Crystal; Symmetry; System; Theory; Remark; Result
Tl2ZnF4; I4/mmm; (001) surface, 6.9 Å film; PBEsol; -; surface energy 0.09 J/m²
Ir3Sc5; P-1, No. 2; Ti atom occupying a Sc lattice site (Ti_{Sc}) (site 2 of 3), on 1 of 20 sublattice sites; HSE06; -; density of states within about 0.4 eV of the Fermi level 0.506 states/eV per atom
AuCu4Pd5; Amm2, No. 38; -; r²SCAN; -; energy of formation -0.12 eV per atom
AgInSTe; Cc; (010) surface, 13.0 Å film; HSE12; -; theoretical band gap 2.13 eV
HfMg2O4(0 1 0) surface; C2/m, No. 12; thickness t = 8.2 Å; HSE06; -; surface energy 1.56 J/m²
Ta2Fe3Ga; P63/mmc; (10-10) surface, 12.5 Å film; PBEsol; -; net moment 0.72 μB per atom
AlB2Fe2(1 0 0) surface; P4/mbm, No. 127; thickness t = 8.3 Å; r²SCAN; doubtful; work function 4.70 eV
Al3La2Pd4Zn; C222, No. 21; Tl atom occupying an Al lattice site (Tl_{Al}) (4-fold site), on 1 of 9 sublattice sites; r²SCAN; -; substitution energy 0.75 eV